Relaxed structures from a DFT study of the etch step (*O)2SiF2 + HF(g) + H2O(g) → (*O)SiF3 + *OH + H2O(g) (HF breaking the Si-O back bond, with H2O as the proton's relay; once the site has reacted with 1 HF) on amorphous SiO2 with 4.1 F per nm²

They can include metastable forms, forms that only their symmetry keeps from distorting, and reference structures, such as a clean host or a free molecule. Many lattices were held, and may come from another functional. Learned potentials proposed many of the starting structures, and made any amorphous part.

A slab (8 F, 10 H, 55 O and 29 Si atoms), relaxed in r2SCAN+rVV10 with the first 34 atoms held:
102
Lattice="12.0481 0 0 -0.1842 12.0409 0 0 0 25" pbc="T T F"
H 6.495 8.504 6
H 1.397 2.37 6.221
H 5.891 4.253 6.189
H 11.44 11.547 6.235
O 0.269 11.591 6.618
O 0.771 2.226 6.933
O 8.161 3.645 7.092
H 10.633 4.226 7.212
Si 6.606 3.958 7.436
Si 6.571 8.685 7.449
Si 0.771 0.764 7.654
O 7.192 10.182 7.744
H 2.94 4.14 7.884
Si 9.444 3.98 8.027
O 5.941 2.668 8.148
O 7.549 7.546 8.092
O 5.076 8.57 8.086
O 2.237 0.405 8.21
O 6.488 5.182 8.481
O 9.145 0.083 8.704
O 11.695 0.874 8.784
O 9.067 5.368 8.81
O 3.884 10.753 8.875
O 9.703 2.679 8.951
Si 7.654 6.183 8.968
Si 7.948 10.878 9.001
Si 3.326 0.06 9.347
Si 10.2 1.178 9.301
Si 4.285 9.267 9.312
O 8.806 9.659 9.647
O 2.968 8.441 9.835
O 6.863 11.426 10.101
O 5.329 9.28 10.562
O 2.308 11.819 10.685
Si 2.971 4.262 9.35
O 2.973 5.862 9.495
O 4.481 1.149 9.646
Si 5.356 2.509 9.646
O 4.344 3.71 10.008
O 1.741 3.56 10.171
O 7.338 6.482 10.523
O 6.661 2.644 10.588
Si 2.868 7.019 10.585
O 10.265 1.048 10.907
Si 9.239 9.524 11.209
O 1.451 6.804 11.347
O 10.783 9.909 11.414
O 4.168 7.031 11.567
O 11.716 3.116 11.735
Si 1.288 3.25 11.708
Si 7.136 11.559 11.708
O 8.995 8.039 11.78
Si 7.526 2.562 11.948
O 9.042 3.166 11.864
Si 4.988 8.402 11.921
Si 10.381 2.242 12.004
Si 7.68 7.114 11.96
Si 2.044 0.274 12.146
O 8.335 10.545 12.075
O 7.774 0.978 12.198
O 1.99 1.891 12.252
O 0.345 11.789 12.315
O 6.425 7.982 12.532
O 1.705 4.526 12.644
Si 11.613 10.436 12.687
O 5.913 11.207 12.722
F 4.88 1.755 12.779
Si 1.225 6.068 12.776
O 4.004 9.226 12.899
O 8.019 5.96 13.029
O 0.555 9.231 13.102
O 6.765 3.236 13.193
O 11.735 6.104 13.335
O 2.74 11.567 13.281
O 10.468 1.559 13.466
O 2.009 7.047 13.828
O 10.636 10.916 13.908
Si 3.392 10.259 13.982
Si 5.605 2.485 14.091
Si 1.257 8.416 14.323
Si 5.856 11.545 14.313
Si 10.671 0.369 14.518
F 4.268 3.225 14.521
Si 8.499 5.722 14.533
F 9.005 4.241 14.714
O 6.093 1.037 14.757
Si 11.318 6.531 14.856
O 9.721 6.702 14.935
O 2.341 9.446 14.929
O 4.586 10.784 14.934
F 7.145 10.868 14.989
O 0.046 7.898 15.287
F 11.942 0.712 15.383
H 8.543 11.721 15.383
F 7.329 5.984 15.542
O 9.399 0.366 15.553
F 6.336 3.253 15.557
F 11.757 5.386 15.846
H 7.305 2.74 16.103
H 8.662 1.578 16.187
O 8.162 2.308 16.692
H 7.81 1.91 17.498

A slab (8 F, 10 H, 55 O and 29 Si atoms), relaxed in r2SCAN+rVV10 with the first 34 atoms held:
102
Lattice="12.0481 0 0 -0.1842 12.0409 0 0 0 25" pbc="T T F"
H 6.495 8.504 6
H 1.397 2.37 6.221
H 5.891 4.253 6.189
H 11.44 11.547 6.235
O 0.269 11.591 6.618
O 0.771 2.226 6.933
O 8.161 3.645 7.092
H 10.633 4.226 7.212
Si 6.606 3.958 7.436
Si 6.571 8.685 7.449
Si 0.771 0.764 7.654
O 7.192 10.182 7.744
H 2.94 4.14 7.884
Si 9.444 3.98 8.027
O 5.941 2.668 8.148
O 7.549 7.546 8.092
O 5.076 8.57 8.086
O 2.237 0.405 8.21
O 6.488 5.182 8.481
O 9.145 0.083 8.704
O 11.695 0.874 8.784
O 9.067 5.368 8.81
O 3.884 10.753 8.875
O 9.703 2.679 8.951
Si 7.654 6.183 8.968
Si 7.948 10.878 9.001
Si 3.326 0.06 9.347
Si 10.2 1.178 9.301
Si 4.285 9.267 9.312
O 8.806 9.659 9.647
O 2.968 8.441 9.835
O 6.863 11.426 10.101
O 5.329 9.28 10.562
O 2.308 11.819 10.685
Si 2.979 4.258 9.355
O 2.986 5.858 9.51
O 4.483 1.144 9.641
Si 5.362 2.5 9.644
O 4.351 3.701 10.014
O 1.744 3.561 10.175
O 6.697 2.623 10.544
O 7.343 6.473 10.528
Si 2.868 7.022 10.591
O 10.259 1.045 10.908
Si 9.239 9.524 11.207
O 1.449 6.81 11.349
O 10.791 9.887 11.402
O 4.161 7.044 11.584
O 11.713 3.103 11.742
Si 1.284 3.251 11.711
Si 7.143 11.573 11.71
O 8.992 8.04 11.783
Si 7.521 2.571 11.929
O 9.046 3.169 11.885
Si 4.989 8.412 11.927
Si 10.377 2.233 12.01
Si 7.678 7.115 11.96
Si 2.042 0.278 12.142
O 8.341 10.553 12.072
O 7.783 0.991 12.206
O 1.983 1.891 12.253
O 0.341 11.784 12.294
O 6.428 7.987 12.531
O 1.68 4.531 12.646
F 4.929 1.706 12.662
Si 11.637 10.413 12.661
O 5.924 11.239 12.737
Si 1.216 6.074 12.777
O 4.025 9.246 12.915
O 6.718 3.29 13.111
O 8.019 5.977 13.054
O 0.594 9.224 13.078
O 11.723 6.126 13.332
O 2.729 11.573 13.282
O 10.452 1.542 13.476
O 2.011 7.041 13.834
O 10.67 10.885 13.895
Si 5.459 2.637 13.974
Si 3.401 10.28 13.99
F 4.007 3.3 14.066
Si 1.275 8.419 14.32
Si 5.828 11.649 14.307
Si 10.787 0.348 14.492
Si 8.403 5.87 14.598
O 5.99 1.17 14.734
Si 11.309 6.556 14.852
O 9.714 6.74 14.948
O 2.356 9.45 14.932
O 4.583 10.85 14.933
F 8.725 4.361 14.981
F 7.14 11.09 15.038
F 0.092 0.7 15.217
O 0.049 7.917 15.277
F 5.932 3.442 15.352
F 7.235 6.346 15.521
O 9.618 0.323 15.647
H 8.837 11.602 15.582
H 7.031 1.651 15.747
F 11.722 5.4 15.841
H 7.937 2.941 15.943
H 8.661 1.45 16.013
O 7.847 2.02 16.265

A slab (8 F, 10 H, 55 O and 29 Si atoms), relaxed in r2SCAN+rVV10 with the first 34 atoms held:
102
Lattice="12.0481 0 0 -0.1842 12.0409 0 0 0 25" pbc="T T F"
H 6.495 8.504 6
H 1.397 2.37 6.221
H 5.891 4.253 6.189
H 11.44 11.547 6.235
O 0.269 11.591 6.618
O 0.771 2.226 6.933
O 8.161 3.645 7.092
H 10.633 4.226 7.212
Si 6.606 3.958 7.436
Si 6.571 8.685 7.449
Si 0.771 0.764 7.654
O 7.192 10.182 7.744
H 2.94 4.14 7.884
Si 9.444 3.98 8.027
O 5.941 2.668 8.148
O 7.549 7.546 8.092
O 5.076 8.57 8.086
O 2.237 0.405 8.21
O 6.488 5.182 8.481
O 9.145 0.083 8.704
O 11.695 0.874 8.784
O 9.067 5.368 8.81
O 3.884 10.753 8.875
O 9.703 2.679 8.951
Si 7.654 6.183 8.968
Si 7.948 10.878 9.001
Si 3.326 0.06 9.347
Si 10.2 1.178 9.301
Si 4.285 9.267 9.312
O 8.806 9.659 9.647
O 2.968 8.441 9.835
O 6.863 11.426 10.101
O 5.329 9.28 10.562
O 2.308 11.819 10.685
Si 2.977 4.259 9.355
O 2.985 5.859 9.507
O 4.483 1.145 9.641
Si 5.36 2.502 9.644
O 4.349 3.702 10.013
O 1.741 3.563 10.175
O 6.694 2.625 10.546
O 7.343 6.473 10.528
Si 2.869 7.022 10.59
O 10.258 1.045 10.908
Si 9.24 9.523 11.207
O 1.449 6.809 11.348
O 10.793 9.885 11.399
O 4.162 7.044 11.582
O 11.711 3.102 11.743
Si 1.282 3.252 11.711
Si 7.144 11.572 11.71
O 8.992 8.04 11.783
Si 7.518 2.571 11.93
O 9.044 3.168 11.886
Si 4.989 8.412 11.927
Si 10.375 2.233 12.011
Si 7.678 7.115 11.961
Si 2.042 0.279 12.143
O 8.344 10.554 12.072
O 7.78 0.991 12.205
O 1.983 1.892 12.251
O 0.341 11.783 12.292
O 6.427 7.987 12.531
O 1.679 4.53 12.646
F 4.924 1.706 12.671
Si 11.639 10.411 12.659
O 5.927 11.235 12.739
Si 1.217 6.074 12.776
O 4.025 9.247 12.914
O 6.715 3.288 13.114
O 8.018 5.977 13.055
O 0.598 9.223 13.074
O 11.723 6.128 13.33
O 2.731 11.574 13.283
O 10.446 1.541 13.477
O 2.012 7.041 13.832
O 10.672 10.882 13.893
Si 5.46 2.632 13.981
Si 3.402 10.28 13.99
F 4.007 3.292 14.089
Si 1.277 8.419 14.318
Si 5.836 11.641 14.31
Si 10.801 0.348 14.487
Si 8.403 5.871 14.6
O 6 1.163 14.735
Si 11.31 6.557 14.849
O 9.715 6.741 14.947
O 2.358 9.45 14.931
O 4.587 10.845 14.934
F 8.723 4.363 14.983
F 7.147 11.083 15.038
F 0.12 0.697 15.186
O 0.051 7.918 15.275
F 5.941 3.435 15.359
F 7.237 6.353 15.523
H 8.899 11.582 15.636
O 9.652 0.326 15.663
H 7.035 1.629 15.737
F 11.727 5.399 15.835
H 7.927 2.927 15.939
H 8.667 1.448 16.015
O 7.847 2.006 16.262

A slab (8 F, 10 H, 55 O and 29 Si atoms), relaxed in r2SCAN+rVV10 with the first 34 atoms held:
102
Lattice="12.0481 0 0 -0.1842 12.0409 0 0 0 25" pbc="T T F"
H 6.495 8.504 6
H 1.397 2.37 6.221
H 5.891 4.253 6.189
H 11.44 11.547 6.235
O 0.269 11.591 6.618
O 0.771 2.226 6.933
O 8.161 3.645 7.092
H 10.633 4.226 7.212
Si 6.606 3.958 7.436
Si 6.571 8.685 7.449
Si 0.771 0.764 7.654
O 7.192 10.182 7.744
H 2.94 4.14 7.884
Si 9.444 3.98 8.027
O 5.941 2.668 8.148
O 7.549 7.546 8.092
O 5.076 8.57 8.086
O 2.237 0.405 8.21
O 6.488 5.182 8.481
O 9.145 0.083 8.704
O 11.695 0.874 8.784
O 9.067 5.368 8.81
O 3.884 10.753 8.875
O 9.703 2.679 8.951
Si 7.654 6.183 8.968
Si 7.948 10.878 9.001
Si 3.326 0.06 9.347
Si 10.2 1.178 9.301
Si 4.285 9.267 9.312
O 8.806 9.659 9.647
O 2.968 8.441 9.835
O 6.863 11.426 10.101
O 5.329 9.28 10.562
O 2.308 11.819 10.685
Si 2.952 4.266 9.353
O 2.975 5.864 9.492
Si 5.345 2.513 9.637
O 4.481 1.148 9.658
O 4.324 3.702 10.012
O 1.719 3.574 10.178
O 7.349 6.465 10.531
O 6.62 2.642 10.619
Si 2.872 7.021 10.586
O 10.263 1.04 10.905
Si 9.254 9.53 11.205
O 1.46 6.788 11.352
O 10.807 9.888 11.392
O 4.175 7.037 11.559
Si 1.278 3.243 11.719
Si 7.141 11.559 11.713
O 11.711 3.086 11.781
O 9.002 8.045 11.771
Si 7.536 2.561 11.949
O 9.053 3.152 11.896
Si 4.993 8.404 11.922
Si 10.38 2.199 12.04
Si 7.689 7.123 11.959
O 8.355 10.56 12.066
Si 2.049 0.263 12.151
O 7.766 0.989 12.184
O 1.996 1.881 12.232
O 0.361 11.762 12.316
O 6.434 7.99 12.524
O 1.708 4.514 12.658
Si 11.641 10.395 12.673
O 5.925 11.238 12.741
Si 1.245 6.066 12.79
O 4.018 9.238 12.895
O 6.762 3.325 13.132
O 8.044 5.998 13.061
O 0.601 9.198 13.067
O 2.794 11.596 13.273
O 11.759 6.111 13.36
O 10.43 1.483 13.482
F 4.242 2.703 13.534
F 4.973 5.12 13.554
O 2.049 7.04 13.831
Si 5.42 3.658 13.92
O 10.667 10.848 13.895
Si 3.442 10.286 13.987
Si 1.308 8.422 14.314
Si 5.959 11.509 14.363
Si 10.739 0.299 14.536
Si 8.452 5.918 14.606
O 6.236 1.007 14.736
Si 11.348 6.567 14.874
O 9.756 6.793 14.946
O 2.373 9.472 14.913
O 4.641 10.781 14.939
F 8.736 4.41 14.982
F 7.224 10.733 14.961
F 0.067 0.667 15.218
O 0.105 7.916 15.293
H 6.767 1.361 15.52
F 5.668 3.663 15.468
F 7.267 6.4 15.511
H 8.764 11.599 15.611
O 9.607 0.264 15.69
F 11.732 5.411 15.872
H 8.552 1.608 16.444
H 7.723 2.918 16.488
O 7.67 1.968 16.643

A slab (8 F, 10 H, 55 O and 29 Si atoms), relaxed in r2SCAN+rVV10 with the first 34 atoms held:
102
Lattice="12.0481 0 0 -0.1842 12.0409 0 0 0 25" pbc="T T F"
H 6.495 8.504 6
H 1.397 2.37 6.221
H 5.891 4.253 6.189
H 11.44 11.547 6.235
O 0.269 11.591 6.618
O 0.771 2.226 6.933
O 8.161 3.645 7.092
H 10.633 4.226 7.212
Si 6.606 3.958 7.436
Si 6.571 8.685 7.449
Si 0.771 0.764 7.654
O 7.192 10.182 7.744
H 2.94 4.14 7.884
Si 9.444 3.98 8.027
O 5.941 2.668 8.148
O 7.549 7.546 8.092
O 5.076 8.57 8.086
O 2.237 0.405 8.21
O 6.488 5.182 8.481
O 9.145 0.083 8.704
O 11.695 0.874 8.784
O 9.067 5.368 8.81
O 3.884 10.753 8.875
O 9.703 2.679 8.951
Si 7.654 6.183 8.968
Si 7.948 10.878 9.001
Si 3.326 0.06 9.347
Si 10.2 1.178 9.301
Si 4.285 9.267 9.312
O 8.806 9.659 9.647
O 2.968 8.441 9.835
O 6.863 11.426 10.101
O 5.329 9.28 10.562
O 2.308 11.819 10.685
Si 2.96 4.265 9.353
O 2.966 5.864 9.498
Si 5.349 2.514 9.643
O 4.48 1.15 9.659
O 4.338 3.712 10.002
O 1.737 3.56 10.182
O 7.318 6.473 10.519
O 6.614 2.629 10.648
Si 2.862 7.021 10.589
O 10.257 1.034 10.905
Si 9.216 9.518 11.219
O 1.447 6.799 11.353
O 10.756 9.898 11.441
O 4.162 7.035 11.571
Si 1.286 3.239 11.721
Si 7.115 11.557 11.71
O 11.72 3.073 11.763
O 8.986 8.021 11.763
O 9.06 3.149 11.872
Si 4.983 8.406 11.924
Si 10.387 2.196 12.036
Si 7.554 2.548 11.964
Si 7.665 7.114 11.951
Si 2.027 0.257 12.146
O 8.27 10.503 12.088
O 7.78 0.97 12.213
O 2.005 1.877 12.248
O 0.336 11.763 12.282
O 6.419 7.984 12.53
O 1.683 4.521 12.657
Si 11.606 10.42 12.704
O 5.817 11.317 12.657
Si 1.222 6.07 12.787
O 4.013 9.232 12.908
O 7.992 5.958 13.021
O 0.571 9.221 13.101
O 6.798 3.247 13.206
F 4.235 3.263 13.341
O 2.753 11.572 13.272
O 11.736 6.115 13.354
O 10.434 1.504 13.488
O 2.021 7.045 13.832
O 10.666 10.902 13.937
Si 3.415 10.273 13.993
Si 5.539 2.852 14.125
Si 5.726 11.784 14.226
Si 1.28 8.422 14.329
O 5.475 1.274 14.384
Si 8.513 5.778 14.518
Si 10.832 0.365 14.568
F 9.108 4.326 14.677
Si 11.291 6.582 14.854
O 9.699 6.815 14.882
O 2.366 9.452 14.933
O 4.621 10.833 14.912
F 7.121 11.534 14.912
F 0.26 0.68 15.061
O 0.076 7.902 15.304
F 5.533 3.672 15.453
F 7.346 5.961 15.541
H 8.977 0.686 15.782
O 9.915 0.445 15.881
F 7.796 2.086 15.894
F 11.612 5.404 15.867
H 8.491 2.59 16.374
H 10.259 3.673 16.682
H 10.228 2.177 17.046
O 9.734 3.007 17.142

A slab (8 F, 10 H, 55 O and 29 Si atoms), relaxed in r2SCAN+rVV10 with the first 34 atoms held:
102
Lattice="12.0481 0 0 -0.1842 12.0409 0 0 0 25" pbc="T T F"
H 6.495 8.504 6
H 1.397 2.37 6.221
H 5.891 4.253 6.189
H 11.44 11.547 6.235
O 0.269 11.591 6.618
O 0.771 2.226 6.933
O 8.161 3.645 7.092
H 10.633 4.226 7.212
Si 6.606 3.958 7.436
Si 6.571 8.685 7.449
Si 0.771 0.764 7.654
O 7.192 10.182 7.744
H 2.94 4.14 7.884
Si 9.444 3.98 8.027
O 5.941 2.668 8.148
O 7.549 7.546 8.092
O 5.076 8.57 8.086
O 2.237 0.405 8.21
O 6.488 5.182 8.481
O 9.145 0.083 8.704
O 11.695 0.874 8.784
O 9.067 5.368 8.81
O 3.884 10.753 8.875
O 9.703 2.679 8.951
Si 7.654 6.183 8.968
Si 7.948 10.878 9.001
Si 3.326 0.06 9.347
Si 10.2 1.178 9.301
Si 4.285 9.267 9.312
O 8.806 9.659 9.647
O 2.968 8.441 9.835
O 6.863 11.426 10.101
O 5.329 9.28 10.562
O 2.308 11.819 10.685
Si 2.962 4.266 9.353
O 2.977 5.864 9.496
Si 5.348 2.511 9.637
O 4.48 1.149 9.659
O 4.337 3.707 10.01
O 1.737 3.563 10.181
O 7.34 6.463 10.528
O 6.63 2.625 10.615
Si 2.866 7.021 10.589
O 10.255 1.036 10.906
Si 9.22 9.528 11.22
O 1.448 6.798 11.344
O 10.756 9.929 11.442
O 4.167 7.034 11.57
Si 1.297 3.242 11.724
Si 7.107 11.556 11.711
O 11.732 3.062 11.767
O 8.997 8.031 11.769
Si 7.55 2.55 11.939
O 9.058 3.154 11.871
Si 4.99 8.404 11.925
Si 10.387 2.202 12.033
Si 7.683 7.109 11.96
Si 2.042 0.266 12.149
O 8.273 10.513 12.088
O 7.767 0.975 12.211
O 2.043 1.891 12.248
O 0.342 11.797 12.305
O 6.428 7.976 12.526
O 1.69 4.529 12.652
Si 11.608 10.446 12.707
O 5.812 11.302 12.653
Si 1.219 6.077 12.781
O 4.02 9.226 12.914
O 8.025 5.97 13.049
O 6.757 3.275 13.144
O 0.572 9.247 13.097
O 11.731 6.121 13.339
O 2.765 11.573 13.269
O 10.413 1.52 13.488
F 4.241 3.453 13.758
O 2.015 7.058 13.82
O 10.66 10.923 13.94
Si 3.422 10.271 13.995
Si 5.623 2.862 14.202
Si 5.733 11.771 14.23
O 5.52 1.276 14.301
Si 1.274 8.433 14.323
Si 10.772 0.381 14.577
Si 8.44 5.849 14.59
F 7.172 11.474 14.82
F 8.773 4.342 14.924
Si 11.321 6.557 14.863
O 9.726 6.751 14.941
O 2.364 9.458 14.928
O 4.626 10.834 14.915
F 0.139 0.753 15.168
O 0.065 7.914 15.287
F 7.251 6.283 15.511
F 5.986 3.508 15.586
H 8.729 11.944 15.699
O 9.728 0.413 15.807
F 11.734 5.396 15.843
H 7.909 3.038 16.702
H 8.856 1.819 16.786
F 6.176 0.603 16.935
H 6.882 1.25 17.088
O 8.076 2.228 17.196

A slab (8 F, 10 H, 55 O and 29 Si atoms), relaxed in r2SCAN+rVV10 with the first 34 atoms held:
102
Lattice="12.0481 0 0 -0.1842 12.0409 0 0 0 25" pbc="T T F"
H 6.495 8.504 6
H 1.397 2.37 6.221
H 5.891 4.253 6.189
H 11.44 11.547 6.235
O 0.269 11.591 6.618
O 0.771 2.226 6.933
O 8.161 3.645 7.092
H 10.633 4.226 7.212
Si 6.606 3.958 7.436
Si 6.571 8.685 7.449
Si 0.771 0.764 7.654
O 7.192 10.182 7.744
H 2.94 4.14 7.884
Si 9.444 3.98 8.027
O 5.941 2.668 8.148
O 7.549 7.546 8.092
O 5.076 8.57 8.086
O 2.237 0.405 8.21
O 6.488 5.182 8.481
O 9.145 0.083 8.704
O 11.695 0.874 8.784
O 9.067 5.368 8.81
O 3.884 10.753 8.875
O 9.703 2.679 8.951
Si 7.654 6.183 8.968
Si 7.948 10.878 9.001
Si 3.326 0.06 9.347
Si 10.2 1.178 9.301
Si 4.285 9.267 9.312
O 8.806 9.659 9.647
O 2.968 8.441 9.835
O 6.863 11.426 10.101
O 5.329 9.28 10.562
O 2.308 11.819 10.685
Si 2.961 4.265 9.353
O 2.972 5.864 9.496
Si 5.35 2.513 9.64
O 4.48 1.15 9.66
O 4.338 3.71 10.005
O 1.737 3.563 10.183
O 7.335 6.459 10.528
O 6.624 2.629 10.63
Si 2.864 7.021 10.589
O 10.256 1.032 10.905
Si 9.22 9.524 11.217
O 1.447 6.799 11.347
O 10.762 9.907 11.43
O 4.165 7.033 11.57
Si 1.291 3.241 11.723
Si 7.11 11.558 11.713
O 11.726 3.062 11.766
O 8.991 8.028 11.765
Si 7.557 2.55 11.949
O 9.065 3.152 11.878
Si 4.983 8.407 11.923
Si 10.388 2.194 12.035
Si 7.671 7.115 11.956
Si 2.038 0.264 12.148
O 8.279 10.513 12.087
O 7.78 0.974 12.205
O 2.021 1.885 12.248
O 0.342 11.777 12.293
O 6.423 7.99 12.523
O 1.674 4.527 12.656
Si 11.622 10.419 12.69
O 5.819 11.317 12.664
Si 1.214 6.077 12.783
O 4.008 9.231 12.902
O 8 5.99 13.066
O 0.589 9.225 13.082
O 6.787 3.264 13.173
O 11.725 6.138 13.341
O 2.762 11.578 13.272
F 4.22 3.318 13.441
O 10.422 1.503 13.49
O 2.022 7.047 13.824
O 10.676 10.89 13.926
Si 3.423 10.275 13.991
Si 5.559 2.861 14.126
Si 5.731 11.781 14.244
O 5.503 1.281 14.34
Si 1.287 8.426 14.321
Si 10.81 0.351 14.554
Si 8.377 6.012 14.622
F 7.166 11.497 14.85
Si 11.296 6.593 14.852
O 9.712 6.864 14.905
O 2.369 9.458 14.927
O 4.628 10.825 14.91
F 0.186 0.727 15.121
F 8.618 4.532 15.11
O 0.08 7.92 15.291
F 5.659 3.665 15.469
F 7.206 6.613 15.47
H 8.863 11.778 15.746
O 9.789 0.353 15.808
F 11.629 5.416 15.844
H 8.65 1.728 16.217
O 7.753 2.102 16.277
H 7.836 3.04 16.472
H 6.65 1.14 16.854
F 5.997 0.455 17.003

A slab (8 F, 10 H, 55 O and 29 Si atoms), relaxed in r2SCAN+rVV10 with the first 34 atoms held:
102
Lattice="12.0481 0 0 -0.1842 12.0409 0 0 0 25" pbc="T T F"
H 6.495 8.504 6
H 1.397 2.37 6.221
H 5.891 4.253 6.189
H 11.44 11.547 6.235
O 0.269 11.591 6.618
O 0.771 2.226 6.933
O 8.161 3.645 7.092
H 10.633 4.226 7.212
Si 6.606 3.958 7.436
Si 6.571 8.685 7.449
Si 0.771 0.764 7.654
O 7.192 10.182 7.744
H 2.94 4.14 7.884
Si 9.444 3.98 8.027
O 5.941 2.668 8.148
O 7.549 7.546 8.092
O 5.076 8.57 8.086
O 2.237 0.405 8.21
O 6.488 5.182 8.481
O 9.145 0.083 8.704
O 11.695 0.874 8.784
O 9.067 5.368 8.81
O 3.884 10.753 8.875
O 9.703 2.679 8.951
Si 7.654 6.183 8.968
Si 7.948 10.878 9.001
Si 3.326 0.06 9.347
Si 10.2 1.178 9.301
Si 4.285 9.267 9.312
O 8.806 9.659 9.647
O 2.968 8.441 9.835
O 6.863 11.426 10.101
O 5.329 9.28 10.562
O 2.308 11.819 10.685
Si 2.971 4.262 9.35
O 2.976 5.862 9.493
O 4.482 1.148 9.647
Si 5.355 2.509 9.646
O 4.342 3.709 10.008
O 1.739 3.561 10.17
O 7.336 6.483 10.522
O 6.659 2.645 10.591
Si 2.868 7.019 10.584
O 10.263 1.047 10.907
Si 9.241 9.522 11.208
O 1.45 6.8 11.342
O 10.785 9.907 11.409
O 4.168 7.031 11.568
O 11.715 3.113 11.736
Si 1.287 3.25 11.707
Si 7.137 11.556 11.708
O 8.994 8.038 11.78
O 9.041 3.163 11.865
Si 4.986 8.403 11.921
Si 10.381 2.24 12.005
Si 7.525 2.56 11.95
Si 7.677 7.115 11.959
Si 2.045 0.274 12.147
O 8.337 10.545 12.074
O 7.773 0.976 12.197
O 1.991 1.891 12.251
O 0.346 11.788 12.314
O 6.423 7.984 12.532
O 1.704 4.524 12.644
Si 11.615 10.433 12.682
O 5.917 11.2 12.724
F 4.886 1.741 12.791
Si 1.224 6.067 12.773
O 4.001 9.228 12.897
O 8.013 5.959 13.026
O 0.558 9.228 13.095
O 6.766 3.23 13.2
O 11.733 6.103 13.328
O 2.741 11.568 13.283
O 10.467 1.554 13.466
O 2.009 7.046 13.823
O 10.636 10.91 13.903
Si 3.392 10.26 13.983
Si 5.614 2.471 14.101
Si 1.257 8.414 14.319
Si 5.864 11.535 14.316
Si 10.676 0.362 14.515
F 4.274 3.203 14.54
Si 8.499 5.717 14.527
F 9.015 4.238 14.7
O 6.11 1.025 14.764
Si 11.315 6.529 14.849
O 9.718 6.703 14.926
O 2.339 9.445 14.927
O 4.589 10.779 14.936
F 7.152 10.852 14.989
O 0.045 7.895 15.28
F 11.954 0.7 15.372
H 8.554 11.712 15.394
F 7.333 5.966 15.543
O 9.411 0.358 15.559
F 6.348 3.24 15.565
F 11.746 5.381 15.839
H 7.327 2.742 16.103
H 8.685 1.579 16.187
O 8.198 2.324 16.684
H 7.872 1.958 17.515

A slab (8 F, 8 H, 54 O and 29 Si atoms), relaxed in r2SCAN+rVV10 with the first 34 atoms held:
99
Lattice="12.0481 0 0 -0.1842 12.0409 0 0 0 25" pbc="T T F"
H 6.495 8.504 6
H 1.397 2.37 6.221
H 5.891 4.253 6.189
H 11.44 11.547 6.235
O 0.269 11.591 6.618
O 0.771 2.226 6.933
O 8.161 3.645 7.092
H 10.633 4.226 7.212
Si 6.606 3.958 7.436
Si 6.571 8.685 7.449
Si 0.771 0.764 7.654
O 7.192 10.182 7.744
H 2.94 4.14 7.884
Si 9.444 3.98 8.027
O 5.941 2.668 8.148
O 7.549 7.546 8.092
O 5.076 8.57 8.086
O 2.237 0.405 8.21
O 6.488 5.182 8.481
O 9.145 0.083 8.704
O 11.695 0.874 8.784
O 9.067 5.368 8.81
O 3.884 10.753 8.875
O 9.703 2.679 8.951
Si 7.654 6.183 8.968
Si 7.948 10.878 9.001
Si 3.326 0.06 9.347
Si 10.2 1.178 9.301
Si 4.285 9.267 9.312
O 8.806 9.659 9.647
O 2.968 8.441 9.835
O 6.863 11.426 10.101
O 5.329 9.28 10.562
O 2.308 11.819 10.685
Si 2.94 4.274 9.352
O 2.978 5.871 9.502
Si 5.336 2.517 9.637
O 4.484 1.145 9.656
O 4.305 3.697 10.008
O 1.699 3.592 10.174
O 7.348 6.484 10.524
O 6.59 2.669 10.645
Si 2.871 7.027 10.598
O 10.258 1.041 10.904
Si 9.276 9.532 11.198
O 1.458 6.8 11.362
O 10.831 9.889 11.376
O 4.168 7.05 11.581
Si 1.266 3.259 11.717
Si 7.157 11.546 11.71
O 11.702 3.084 11.782
O 9.009 8.054 11.775
O 9.037 3.153 11.87
Si 4.998 8.415 11.931
Si 10.366 2.207 12.032
Si 7.526 2.559 11.957
Si 7.696 7.128 11.957
Si 2.044 0.283 12.144
O 8.402 10.585 12.055
O 7.744 0.985 12.176
O 2.011 1.905 12.223
O 0.347 11.802 12.309
O 6.439 7.988 12.527
O 1.685 4.526 12.663
Si 11.652 10.418 12.658
Si 1.234 6.08 12.801
O 5.973 11.164 12.752
O 4.038 9.256 12.916
O 8.051 5.975 13.021
O 0.634 9.238 13.049
O 6.785 3.264 13.204
O 2.77 11.604 13.267
O 11.747 6.131 13.362
O 10.399 1.491 13.475
F 4.624 4.626 13.545
F 4.49 2.098 13.599
O 2.033 7.059 13.842
O 10.667 10.843 13.881
Si 5.391 3.328 13.983
Si 3.437 10.314 13.989
Si 1.301 8.452 14.31
Si 6.067 11.296 14.388
Si 10.618 0.284 14.514
Si 8.56 5.728 14.517
F 9.124 4.264 14.642
O 6.645 0.714 14.926
Si 11.334 6.596 14.876
O 9.732 6.756 14.941
O 2.375 9.491 14.919
F 7.158 10.253 14.895
O 4.623 10.852 14.939
H 7.585 0.84 15.15
O 0.066 7.972 15.264
F 11.897 0.646 15.363
O 9.307 0.211 15.471
F 5.604 3.398 15.526
F 7.355 5.876 15.509
H 8.869 11.364 15.752
F 11.77 5.478 15.895
